Simulation summary

the CdInSbS (11-20) surface in R3m, #160 (slab thickness = 11.0 Å) was studied in TM, where its ionization potential equals 5.0 eV. Within N12-SX, the (110) surface of Cs2CrF6 in Fm-3m (12.6 Å film) is found to have an ionization potential of 8.4 eV. The (010) surface of NaMoO3F in P21/m (3.7 Å film) was studied in DFT (PBEsol), where its ionization potential equals 8.1 eV. The (11-20) surface of RbCrF6 in R-3 (7.5 Å film) was studied in rMS-RPBEl, where its ionization potential equals 7.8 eV. A (11-20)-oriented surface of BiGaO3 (bismuth gallium oxide) in R-3, #148 (slab thickness = 5.2 Å) was studied in r2SCAN+D3(BJ)-ATM, where its ionization potential equals 6.6 eV. Within DFT (PBEsol), the (010) surface of Mg2Ta2O7 in P-1 (15.4 Å film) is found to have an ionization potential of 6.7 eV. Within DFT (LDA), the Sr2AlGeP (010) surface in P2_1/m, #11 (slab thickness = 4.2 Å) is found to have an ionization potential of 2.1 eV. The (010) surface of Cd4ZnS4Se in Imm2 (6.1 Å film) was studied in DFT (PBEsol), where its ionization potential equals 5.7 eV. the YTaN2O (010) surface in Pmc2_1, #26 (slab thickness = 6.1 Å) was studied in DFT (PBEsol), where its ionization potential equals 5.3 eV. Within BEEF-vdW, the (100) surface of SrCaTi2O6 in I-42m (5.4 Å film) is found to have an ionization potential of 5.8 eV. the ordered Mg0.25Zn0.75O (100) surface in I4/mmm, #139 (slab thickness = 4.3 Å) was studied in hybrid DFT (HSE06), where its ionization potential equals 5.7 eV. Within DFT (PBEsol), a (010)-oriented surface of CaMnF6 (calcium manganese fluoride) in C2/m, #12 (slab thickness = 14.3 Å) is found to have an ionization potential of 7.1 eV. The (110) surface of CsLiSeO4 in F-43m (14.4 Å film) was studied in DFT (r2SCAN), where its ionization potential equals 6.9 eV. Within DFT (LDA), a (11-20) film of TlCdInBr6 (about 10 Å thick) is found to have an ionization potential of 7.0 eV. The (010) surface of HgSbTeI in Cm (10.6 Å film) was studied in TASK, where its ionization potential equals 5.0 eV. A 2D sheet of Al2S2Se in C2/m, #12 (1-layer-thick film) was studied in HISS (remark: doubtful), where its ionization potential equals 6.7 eV. Within r2SCAN+D3(BJ), a sheet of InClBr2 in C2 (1 layer) is found to have an ionization potential of 7.8 eV. Within hybrid DFT (HSE06), the (010) surface of CdHg4SSe4 in Imm2 (4.3 Å film) is found to have an ionization potential of 5.9 eV. Within r2SCAN+D4, the intermetallic Na3Bi (10-10) surface in P-3c1, #165 (slab thickness = 13.5 Å) is found to have an ionization potential of 3.5 eV. A (010)-oriented surface of RbKS (rubidium potassium sulfide) in Pnma, #62 (slab thickness = 9.9 Å) was studied in DFT (PBEsol), where its ionization potential equals 3.2 eV. A (110)-oriented surface of Pb4SnSe5 (lead tin selenide) in C2/m, #12 (slab thickness = 8.1 Å) was studied in DFT (r2SCAN), where its ionization potential equals 4.9 eV. the ordered In0.5Ga0.5As0.25Sb0.75 (11-20) surface in P3m1, #156 (slab thickness = 11.0 Å) was studied in SCAN+rVV10, where its ionization potential equals 4.8 eV. A (110)-oriented surface of Ag2PdSnF8 (silver palladium tin fluoride) in P-1, #2 (slab thickness = 11.2 Å) was studied in DFT (r2SCAN), where its ionization potential equals 6.8 eV. Within r2SCAN+D3(BJ), a 2D sheet of GeAsSe in C2/m, #12 (5-layer slab) is found to have an ionization potential of 5.0 eV. A (010)-oriented surface of MgCd2S3 (magnesium cadmium sulfide) in Immm, #71 (slab thickness = 10.7 Å) was studied in hybrid DFT (HSE06), where its ionization potential equals 5.7 eV. Within DFT (LDA), a 2D sheet of PoBiBr in P3m1, #156 (1-layer-thick film) (remark: doubtful) is found to have an ionization potential of 5.8 eV. Within DFT (PBEsol), a (101)-oriented surface of AgBiF4 (silver bismuth fluoride) in P4/mmm, #123 (slab thickness = 9.8 Å) is found to have an ionization potential of 6.2 eV. A (0001)-oriented surface of YBiO3 (yttrium bismuth oxide) in R-3, #148 (slab thickness = 4.9 Å) was studied in DFT (r2SCAN), where its ionization potential equals 2.9 eV. the SrAuSbTe3 (010) surface in P2_1/m, #11 (slab thickness = 4.4 Å) was studied in HSE12, where its ionization potential equals 5.5 eV. Within r2SCAN+rVV10, the (111) surface of Rb2MnI6 in Fm-3m (6.4 Å film) is found to have an ionization potential of 5.7 eV. The (001) surface of K2MoO2S2 in C2/c (8.2 Å film) was studied in HSEsol+SOC, where its ionization potential equals 6.6 eV. Within DFT (LDA), a (100)-oriented surface of CsLi2Sb (cesium lithium antimonide) in Pmmn, #59 (slab thickness = 14.3 Å) is found to have an ionization potential of 3.2 eV.